DFT results

With r²SCAN, we obtain for Y<sub>2</sub>ScGa<sub>2</sub> (P4/mbm) a density of states at the Fermi level of 0.67 per eV per atom.
With r²SCAN, we obtain for Ba2LaHfO6 (C2/m) a density of states at the Fermi level of 0.65 per eV per atom.
Calculations on Mg2Au4ZnSn (R-3m) with r²SCAN yield a density of states at the Fermi level of 0.25 per eV per atom.
Calculations on La<sub>3</sub>Al<sub>2</sub>Si<sub>2</sub> (Immm) with r²SCAN yield a density of states at the Fermi level of 0.42 per eV per atom.
Calculations on Ba<sub>7</sub>In<sub>13</sub> (P-3m1) with r²SCAN yield a density of states at the Fermi level of 0.48 per eV per atom.
With r²SCAN, we obtain for BaAl<sub>4</sub> (I4/mmm) a density of states at the Fermi level of 0.23 per eV per atom.
Calculations on CaScGe (P4/nmm) with r²SCAN yield a density of states at the Fermi level of 0.14 per eV per atom.
Calculations on SrCu6Sb4 (P-6) with r²SCAN yield a density of states at the Fermi level of 0.38 per eV per atom.
Calculations on Ba<sub>2</sub>Zn<sub>3</sub>In<sub>5</sub> (P-4m2) with r²SCAN yield a density of states at the Fermi level of 0.39 per eV per atom.
Calculations on LaIn<sub>7</sub> (Fm-3m) with r²SCAN yield a density of states at the Fermi level of 0.52 per eV per atom.
With r²SCAN, we obtain for GdPt<sub>4</sub>In (F-43m) a density of states at the Fermi level of 0.55 per eV per atom.
Calculations on Ag2Au6Si (P-62m) with r²SCAN yield a density of states at the Fermi level of 0.23 per eV per atom.
With r²SCAN, we obtain for Hf<sub>2</sub>InP (R-3m) a density of states at the Fermi level of 0.31 per eV per atom.
Calculations on Y2Co2Al (Cmmm) with r²SCAN yield a density of states at the Fermi level of 0.46 per eV per atom.
With r²SCAN, we obtain for CaRh<sub>2</sub>As<sub>2</sub> (I4/mmm) a density of states at the Fermi level of 0.53 per eV per atom.
With r²SCAN, we obtain for Pd<sub>8</sub>Bi<sub>4</sub>S (Pmm2) a density of states at the Fermi level of 0.50 per eV per atom.
Calculations on V<sub>4</sub>Rh<sub>4</sub>Pt<sub>5</sub> (I4/m) with r²SCAN yield a density of states at the Fermi level of 0.73 per eV per atom.
Calculations on Y<sub>3</sub>ScAl<sub>8</sub> (R3m) with r²SCAN yield a density of states at the Fermi level of 0.57 per eV per atom.
Calculations on TaV<sub>3</sub>Te<sub>8</sub> (P-6m2) with r²SCAN+rVV10 yield a density of states at the Fermi level of 0.30 per eV per atom.
With r²SCAN+rVV10, we obtain for Y<sub>8</sub>ZnAs<sub>3</sub>Te<sub>4</sub> (R-3m) a density of states at the Fermi level of 0.22 per eV per atom.
Calculations on Hf<sub>4</sub>Ni<sub>2</sub>Al<sub>5</sub> (P2/m) with r²SCAN yield a density of states at the Fermi level of 0.40 per eV per atom.
With r²SCAN, we obtain for Ag<sub>3</sub>Au<sub>8</sub>Zn<sub>2</sub> (Cmmm) a density of states at the Fermi level of 0.23 per eV per atom.
With r²SCAN, we obtain for BaRh<sub>3</sub> (R-3m) a density of states at the Fermi level of 1.05 per eV per atom.
With r²SCAN, we obtain for Mg<sub>3</sub>Ni<sub>2</sub>Si<sub>3</sub> (Cmcm) a density of states at the Fermi level of 0.34 per eV per atom.
With r²SCAN, we obtain for ZnIn (P63/mmc) a density of states at the Fermi level of 0.30 per eV per atom.
Calculations on La4AgZn3 (P4/mmm) with r²SCAN yield a density of states at the Fermi level of 0.91 per eV per atom.
With r²SCAN, we obtain for MgZrZn<sub>2</sub> (P4/mmm) a density of states at the Fermi level of 0.50 per eV per atom.
Calculations on CrRh<sub>5</sub>Ir<sub>2</sub> (I4/mmm) with r²SCAN yield a density of states at the Fermi level of 0.95 per eV per atom.
With r²SCAN, we obtain for Y5Si4 (P21/c) a density of states at the Fermi level of 0.44 per eV per atom.
Calculations on PtTe (Cmcm) with r²SCAN yield a density of states at the Fermi level of 0.38 per eV per atom.
With r²SCAN, we obtain for Ca2La2In2N (I41/amd) a density of states at the Fermi level of 0.42 per eV per atom.
With r²SCAN, we obtain for SrNi<sub>4</sub>Sb<sub>2</sub> (R-3m) a density of states at the Fermi level of 0.51 per eV per atom.